r²SCAN+rVV10 run on Rh grown pseudomorphically on Mo(100) (remark: this method missed its lab check on wetting; the slab's magnetism may be an artefact; a stack has a lower form in a 2×2 cell) finished: ΔE per atom for adding monolayer 2 from unstrained bulk metal = 0.40 eV, ΔE per atom for adding monolayer 3 from unstrained bulk metal = 0.29 eV
RPBE run on Ir grown pseudomorphically on Cu(111) (remark: the same calculation in r2SCAN+rVV10 missed its lab check on wetting; a stack has a lower form in a 2×2 cell) finished: ΔE per atom for adding monolayer 2 from unstrained bulk metal = 0.44 eV, ΔE per atom for adding monolayer 3 from unstrained bulk metal = 0.24 eV
r²SCAN+rVV10 run on pseudomorphic Rh film on the bare cubic TaN(100) surface (remark: this method missed its lab check on wetting; depends on the slab's thickness, as the crystal is unstable; includes a change of the substrate itself; a form with a torn or sheared substrate is lower; a soft, vacancy-free slab, unlike the real crystal; the slab's layers can slide, which moves energies by 0.2 eV) finished: ΔE per atom for adding monolayer 2 from unstrained bulk metal = 0.70 eV
PBEsol run on pseudomorphic V on bare MgO(100) (remark: the same calculation in r2SCAN+rVV10 missed its lab check on wetting; a layer relaxed to another structure in this method) finished: ΔE per atom for adding monolayer 2 from unstrained bulk metal = -0.52 eV, ΔE per atom for adding monolayer 3 from unstrained bulk metal = -0.20 eV
r²SCAN+rVV10 run on pseudomorphic Pd film on the bare cubic TaN(100) surface (remark: this method missed its lab check on wetting; this method wrongly makes the bulk metal magnetic; depends on the slab's thickness, as the crystal is unstable; includes a change of the substrate itself; a form with a torn or sheared substrate is lower; a soft, vacancy-free slab, unlike the real crystal; the slab's layers can slide, which moves energies by 0.2 eV) finished: ΔE per atom for adding monolayer 2 from unstrained bulk metal = -0.01 eV
rev-vdW-DF2 run on V grown pseudomorphically on Au(100) (remark: the same calculation in r2SCAN+rVV10 missed its lab check on wetting; a layer relaxed to another structure in this method) finished: ΔE per atom for adding monolayer 2 from unstrained bulk metal = -0.30 eV, ΔE per atom for adding monolayer 3 from unstrained bulk metal = -0.19 eV
r²SCAN+rVV10 run on Os grown pseudomorphically on V(110) (remark: this method missed its lab check on wetting; the slab's magnetism may be an artefact) finished: ΔE per atom for adding monolayer 2 from unstrained bulk metal = 0.86 eV, ΔE per atom for adding monolayer 3 from unstrained bulk metal = 0.48 eV, energy per atom to bury the first monolayer beneath the top substrate layer = 0.00 eV
RPBE run on Os grown pseudomorphically on Ag(110) (remark: the same calculation in r2SCAN+rVV10 missed its lab check on wetting; a layer relaxed to another structure in this method) finished: ΔE per atom for adding monolayer 2 from unstrained bulk metal = -0.33 eV
rev-vdW-DF2 run on Co grown pseudomorphically on Ag(110) (remark: the same calculation in r2SCAN+rVV10 missed its lab check on wetting; two layers have merged into one denser, buckled layer) finished: ΔE per atom for adding monolayer 2 from unstrained bulk metal = 0.54 eV, ΔE per atom for adding monolayer 3 from unstrained bulk metal = -0.08 eV
RPBE run on Cu grown pseudomorphically on Pd(110) (remark: the same calculation in r2SCAN+rVV10 missed its lab check on wetting; the slab's magnetism may be an artefact) finished: ΔE per atom for adding monolayer 2 from unstrained bulk metal = 0.13 eV
RPBE run on iridium film strained to the in-plane lattice constant of bare ZrN(100) (remark: the same calculation in r2SCAN+rVV10 missed its lab check on wetting; a stack has a lower form in a 2×2 cell) finished: ΔE per atom for adding monolayer 2 from unstrained bulk metal = 0.56 eV, ΔE per atom for adding monolayer 3 from unstrained bulk metal = -0.10 eV
RPBE run on Ru grown pseudomorphically on Pd(111) (remark: the same calculation in r2SCAN+rVV10 missed its lab check on wetting; the program warned about an electronic state; the slab's magnetism may be an artefact) finished: ΔE per atom for adding monolayer 2 from unstrained bulk metal = -0.27 eV, ΔE per atom for adding monolayer 3 from unstrained bulk metal = 0.00 eV